Computed values

Be₃HgTe₄ (P4̄3m), under biaxial strain of -1.5% in the (110) plane; DFT (r2SCAN); volume: 25.1 Å³/atom